Simulation summary

When the (100) surface of HfGeTe (space group P4/nmm) (5.8 Å film) is calculated with HSE06, the calculated band gap E_g is 0.00 eV. We ran HISS on the monoclinic LiNaSe2Zn(110) surface (space group C2/m) (7.6 Å thick film) and found that its calculated band gap E_g is 3.54 eV. When cubic CoRuY2 (space group Fm-3m) is calculated with r2SCAN, the calculated band gap E_g is 0.00 eV. When monoclinic Nb2O5 (space group C2/m) is calculated with HSE06, the calculated band gap E_g is 4.13 eV. Measurements on Nb2O5 (phase not stated) find a band gap of 3.4 eV (n-type).